Relaxed structures from a DFT study of InAlP2 (P-4m2) with Be on 6.25% of the Al sites (6.8×10²⁰ cm⁻³); ordered alloy, periodic array of neutral dopants, at the undoped r2SCAN lattice

They can include metastable forms, forms that only their symmetry keeps from distorting, and reference structures, such as a clean host or a free molecule. Many lattices were held, and may come from another functional.

A doped cell (15 Al, 1 Be, 16 In and 32 P atoms), relaxed in r2SCAN on the undoped crystal's lattice:
64
Lattice="0 0 -11.3876 8.0328 8.0328 5.6938 8.0328 -8.0328 -5.6938" pbc="T T T"
In 8.043 -7.982 -17.036
P 8.14 -6.022 -15.438
Al 6.072 -6.022 -14.25
Be 10.041 -6.022 -14.232
P 10.041 -4.119 -13.027
P 6.027 -4.013 -12.942
In 4.022 -4.006 -11.385
In 8.081 -4.022 -11.428
In 12.001 -4.022 -11.428
In 4.007 0.051 -11.342
P 8.036 -6.021 -9.845
P 4.017 -2.001 -9.827
P 8.038 -2.019 -9.844
P 12.043 -2.019 -9.844
P 8.019 2.012 -9.829
P 12.063 2.012 -9.828
P 3.909 2.011 -9.743
Al 5.977 2.011 -8.556
Al 6.033 -6.02 -8.539
Al 10.041 -6.021 -8.538
Al 2.008 -1.956 -8.52
Al 6.031 -2.012 -8.538
Al 10.041 -2.013 -8.538
Al 14.05 -2.012 -8.538
Al 10.041 2.013 -8.542
P 2.008 0.111 -7.332
P 6.04 -4.018 -7.232
P 10.04 -4.015 -7.231
P 6.02 0.002 -7.248
P 10.041 0.002 -7.245
P 14.061 0.002 -7.249
P 6.021 4.021 -7.249
P 10.04 4.022 -7.245
In 4.017 -4.011 -5.692
In 0.048 0.014 -5.734
In 3.967 0.012 -5.734
In 8.026 -0.003 -5.692
In 12.056 -0.004 -5.692
In 8.026 4.028 -5.691
In 8.042 -4.061 -5.647
P 4.013 2.011 -4.152
P 4.01 -1.99 -4.15
P 8.031 -2.007 -4.133
P 12.051 -2.007 -4.133
P 8.03 2.012 -4.139
P 12.051 2.011 -4.139
P 8.031 6.032 -4.133
Al 10.041 -2.052 -2.826
Al 2.008 -1.995 -2.844
Al 6.017 -1.998 -2.843
Al 14.065 -1.998 -2.844
Al 6.015 2.013 -2.845
Al 10.041 2.012 -2.843
P 10.041 -0.009 -1.555
P 10.04 4.033 -1.555
P 2.008 0.007 -1.538
P 6.009 0.01 -1.539
P 14.073 0.01 -1.539
P 6.009 4.015 -1.538
In 8.031 0.003 0.002
In 12.051 0.003 0.002
In 4.006 3.972 0.046
In 8.031 4.022 0.002
P 8.038 6.044 1.543
